crystal & case & functional & remark & d_Ti-H [Å] & shortest Ti-Ti bond distance [Å] & d_max(Ti–Ti) [Å] & r(Ti_surf–O_ads) [Å] \\
\hline
bare Ti(0001) & surface Ti atom (bonded to H and 9 Ti, and to O of the adsorbate; 0.1 Å above the adsorbate-free surface's top heavy atom; one of 2 alike) beside reacted iPrOH (split into C3H7O (on Ti) and H (on Ti)), coverage 0.84 per nm² & r2SCAN+rVV10 & other products may be lower & 2.03 & 2.76 & 3.06 & 2.14 \\